Simulation summary

DFT-r2SCAN run on C14 MgCo2 finished: net magnetic moment μ = 1.1 μ_B/atom